- full-Heusler TiRu2Al: DFT-r2SCAN mean density of states in a window of roughly ±0.2 eV centred on EF 0.884 states/eV per atom, avg. Fermi velocity vF 3.450 10⁵ m/s, modulus of rigidity (Hill average) 100.9 GPa, aggregate Young's modulus Y (VRH) 263.5 GPa, elastic stiffness c11 364.4 GPa, elastic stiffness c12 156.8 GPa